compound, system, method, remark, fraction of sites for which q = +1 is the stable charge state [%]
an O vacancy holding one H in amorphous In-Si oxide (In:Si = 5:1), "11 sampled sites that can trap electrons, Fermi level at the conduction band minimum", HISS, a learned potential made the glass; not checked against measurements, 100